Simulation summary

With BLYP, we obtain for ordered Cs0.75K0.25ScTe2 in Imm2, orthorhombic (remark: doubtful: it includes the strain energy of another functional's geometry) an E_mix (ref. CsScTe2 and KScTe2, both P63/mmc) of 4.864 meV/atom.